{"compound": "zinc-blende BP", "space_group": "F-43m", "system": "-2% biaxial strain in the (110) plane", "method": "PET-OMat-S (machine-learned potential)", "strain energy E_s [meV/atom]": 11.90, "mean in-plane stress (negative in compression) [GPa]": -8.430}
{"compound": "Ba2AgCu", "space_group": "R3m", "system": "-3% biaxial strain in the (11-20) plane", "method": "MACE-MPA-0 (machine-learned potential)", "strain energy E_s [meV/atom]": 6.464, "mean in-plane stress (negative in compression) [GPa]": -0.912}
{"compound": "Be4SO3", "space_group": "Amm2", "system": "(001) plane strained biaxially by -2%", "method": "r2SCAN+D3(BJ)", "strain energy E_s [meV/atom]": 7.933, "mean in-plane stress (negative in compression) [GPa]": -7.444}
{"compound": "Al3BN2P2", "space_group": "P-4m2", "system": "+2.4% biaxial strain in (001), no Poisson relaxation", "method": "TPSS", "strain energy E_s [meV/atom]": 14.97, "mean in-plane stress (negative in compression) [GPa]": 7.421}
{"compound": "RbLi2SbBr6", "space_group": "R-3", "system": "(0001) plane strained biaxially by +0.8%", "method": "r2SCAN", "strain energy E_s [meV/atom]": 0.457, "mean in-plane stress (negative in compression) [GPa]": 0.261}
{"compound": "CaF2", "space_group": "Fm-3m", "system": "+2% uniaxial strain along [110], other dimensions held", "method": "WC", "strain energy E_s [meV/atom]": 2.161, "axial stress under uniaxial loading (tensile positive) [GPa]": 2.610}
{"compound": "CdI2-type SiS2", "system": "(0001) plane strained biaxially by -1.5%", "method": "BEEF-vdW", "strain energy E_s [meV/atom]": 6.565, "mean in-plane stress (negative in compression) [GPa]": -3.556}
{"compound": "CsHF", "space_group": "C2/m", "system": "[100] axis strained uniaxially by -1.5%", "method": "PBEsol", "strain energy E_s [meV/atom]": 0.644, "axial stress under uniaxial loading (tensile positive) [GPa]": -0.615}